At the r2SCAN+D4 level, S2 Ti1 [R-3m, No. 166] shows an E_exfol of 17.5 meV Å⁻².
At the r2SCAN+rVV10 level, As2 Se1 Te2 [P21, No. 4] shows an E_exfol of 20.7 meV Å⁻².
At the rev-vdW-DF2 level, S2 Ta1 [R3m, No. 160] shows an E_exfol of 26.4 meV Å⁻².
According to r2SCAN+rVV10, Ge2 Te3 [R-3, No. 148] has an E_exfol of 15.9 meV Å⁻².
According to r2SCAN+D4, I2 Zr1 [P63/mmc, No. 194] has an E_exfol of 12.7 meV Å⁻².
According to r2SCAN+rVV10, As1 O4 Sb1 [P21/m, No. 11] has an E_exfol of 29.4 meV Å⁻².
According to rev-vdW-DF2, Se2 Sn2 Ta1 [P63/mmc, No. 194] has an E_exfol of 57.5 meV Å⁻².
According to rev-vdW-DF2, N1 Na2 [Fmm2, No. 42] has an E_exfol of 44.5 meV Å⁻².